First-principles data

According to DFT (r2SCAN), the (100) surface of La3PdZn in C2/m (8.2 Å film) has a mean nearest-neighbour (NN) spacing of 2.939 Å, a z<sub>max</sub> − z<sub>min</sub> of the slab's atomic positions of 6.992 Å and a minimum interatomic distance of 2.547 Å.

At the DFT (r2SCAN) level, CrCoP in Pnma shows an electronic density of states near the Fermi level (within about 0.4 eV) of 0.695 states/eV per atom, a DOS spin polarization near E<sub>F</sub> of 18.19 % and a maximum atom-resolved spin moment of 2.843 μ_B.

According to hybrid DFT (HSE06), the (100) surface of Sr2CuWO6 in I4/m (10.7 Å film) has a net magnetic moment μ of 0.10 Bohr magnetons per atom.

At the MACE-MPA-0 (machine-learned potential) level, Ga<sub>4</sub>GeSb<sub>2</sub>Te in No. 121 shows an atomic volume of 28.6 Å³ per atom.